Calculations on a C atom (in C8H23N2Si; bonded to 2 H, N and C; one of 4 alike) of reacted SiH2(NEt2)2 (turned into C8H23N2Si (with H from the slab, on Ga and O)) on a-InGaZnO4 (6.9 OH/nm²) (coverage 0.43 per nm²) with r²SCAN ΔSCF on r²SCAN+rVV10 geometries (remark: its lab check passed, but had no case like this; one small patch, and a learned potential made the glass; the surface is metastable, as it has a lower form; other products may be lower) yield a C 1s binding energy (referenced to the vacuum level of the adsorbate-free surface, calibrated to one measured line) of 290.76 eV.
With HSE06 on r²SCAN geometries, we obtain for an O atom (bonded to 3 In; 3.29 Å from the defect) at an O vacancy (charge 0; the missing O was bonded to 4 In; nearest metals In at 1.8 Å, In at 1.9 Å, In at 2.3 Å, In at 2.8 Å and Zn at 3.8 Å) in a-InGaZnO (In:Ga:Zn = 3:1:1) (remark: such values missed their lab check; a learned potential made the glass; the structure isn't a minimum in HSE06; includes a lasting rearrangement of the glass) a ¹⁷O NMR quadrupolar coupling parameter C_Q of 3.93 MHz.
With PBEsol on HSE06 geometries, we obtain for a complex of O-site N and O-site S (N(O)–S(O)) in baddeleyite-type hafnium dioxide (charge 0, spin 1/2, on the O site with 4 Hf at a mean 2.20 Å and the O site with 3 Hf at a mean 2.08 Å, about C1 symmetry, nucleus: O with 4 Hf at 2.14 to 2.30 Å, 5.36 Å from the atom with the most spin) (remark: this charge is never the stable one; the sign means little, as η is near 1) a ¹⁷O quadrupolar coupling constant CQ of 0.88 MHz.
With r²SCAN with HSE06 band edges, we obtain for Si on O's site in rutile SnO2 [P42/mnm] (remark: an unsure finite-size correction; a charge may not be stable; such peaks were too low in GaN) a PL peak position for radiative electron capture by the +5 charge state of 1.06 eV.
Calculations on P at an interstitial site (P(i)) in ZB gallium(III) arsenide (charge -1, no free-carrier scattering, 1e20 defects/cm³) with r²SCAN + T-matrix and Boltzmann transport (remark: this method missed its lab check on dopants that give free carriers; the defect's scattering is probably a little low) yield a LTC at 300 K with a 20 nm boundary MFP of 5.06 W/m-K, a LTC at 300 K with a 100 nm boundary MFP of 8.81 W/m-K and a LTC at 300 K with a 1000 nm boundary MFP of 13.2 W/m-K.
With HSE06 on r²SCAN+rVV10 geometries, we obtain for Eu-doped monoclinic ZrO2 (P21/c) with Eu on 6.25% of cation sites and charge-compensating vacancies on 1.56% of O sites (stress-free, one quasi-random Zr30Eu2O63 cell) (remark: not checked against measurements; 4f levels left out) an E_HOMO − E_HOMO(polar Pca2_1 phase), anion-aligned of 0.01 eV and a conduction band minimum relative to that of the polar Pca21 phase (aligned at the anions) of 0.14 eV.
With HSE06-D3(BJ)//r²SCAN+rVV10, we obtain for the reaction Si2H6(g) + H* → Si2H5* + H2(g) (exchange with a surface group; the molecule's Si atom gives one of its own H atoms to the leaving group, and takes the surface's) at a surface Sn atom next to Ge on H-terminated Ge(001)-(2×1) (2.56 nm² cell) (remark: not checked against measurements) an activation energy with respect to the adsorbed reactant of 2.24 eV, a ΔE‡ measured from the infinitely separated reactants of 1.70 eV, a reverse barrier from the adsorbed products of 2.49 eV and an overall activation energy, largest rise from any state to a later one, with desorption included of 2.24 eV.
Calculations on Al-site Tc (Tc(Al)) in wurtzite aluminium nitride [P63mc] (charge -2, spin 2, about Cs symmetry, nucleus: Tc with 4 N at 2.13 to 2.28 Å, part of the defect and with the most spin) with DD-PBE0 on HSE06 geometries (remark: not checked against measurements) yield a ⁹⁹Tc nuclear quadrupole coupling constant (NQCC), eQV_zz/h of 34.0 MHz.